When monoclinic Au$_{4}$AgSn (C2/m) is calculated with HSE, the calculated band gap is 0.00 eV.
When tetragonal Ta$_{5}$Ga$_{3}$ (I4/mcm) is calculated with GAM, the density of states within about 0.4 eV of the Fermi level is 0.602 states/eV per atom.
When a rhodium-on-germanium substitution in tetragonal Hf$_{3}$Ge$_{2}$ (P4/mbm) (1 in 12) is calculated with r²SCAN, the lattice constant a is 7.113 Å, the lattice constant c is 3.715 Å, the mean distance from the doped site to its 9 nearest neighbours is 2.770 Å and the change in volume per atom is 0.257 %.
We ran r²SCAN on orthorhombic SnGeCSi$_{5}$ (P222) (remark: doubtful: the cell and its end members may not have kept one structure) and found that its energy of mixing from SnGe2Si5 and SnC2Si5 in the P-42m structure is 62.24 meV/atom.